DFT results

Calculations on the (Y_{Ti} + Y_{Ti}) complex in anatase TiO₂ (charge -1, spin 1/2, about C1 symmetry, nucleus: O with 2 Ti at 2.05 to 2.25 Å and 1 Y at 2.37 Å, with the most spin) with PBEsol on HSE06 geometries yield an isotropic ¹⁷O hyperfine coupling a of -26.9 MHz, an axial ¹⁷O hyperfine coupling b (A∥ = a + 2b) of -107 MHz, a quadrupole coupling eQVzz/h of ¹⁷O of -11.7 MHz and a net spin on the atom (in its Voronoi cell) of 0.747 electrons.

Calculations on the (Ta_{Zr} + Hᵢ) complex in m-ZrO₂ (charge +1, spin 1/2, about C1 symmetry, nucleus: O with 1 Ta at 2.09 Å and 3 Zr at 2.17 to 2.28 Å, 2.09 Å from the atom with the most spin) with DD-PBE0 on HSE06 geometries (remark: this charge is never the stable one) yield an isotropic ¹⁷O hyperfine coupling a of -0.36 MHz, an axial ¹⁷O hyperfine coupling b (A∥ = a + 2b) of -7.35 MHz, a quadrupole coupling eQVzz/h of ¹⁷O of -1.27 MHz and a net spin on the atom (in its Voronoi cell) of 0.062 electrons.